First-principles data

* SrCd3O4 [Pm-3m, no. 221]: HSE06 calculated least direct gap 1.68 eV, density 7.25 g/cm³, energy above competing phases 41 meV/atom
* ScIrSi [P2_13, no. 198]: PBE volume 18.4 Å³ per atom
* RbMgAu4 [Cmmm, no. 65]: r2SCAN volume 22.5 Å³ per atom
* Cu5Ni2O7 [P-1, no. 2]: r2SCAN volume 9.7 Å³ per atom